DFT (PBE) gives the B$_3$N$_2$As(1 0 0) surface (C2/m) (10.8 Å slab) a N(E) within ~0.2 eV of E$_F$ of 0.103 states/eV per atom.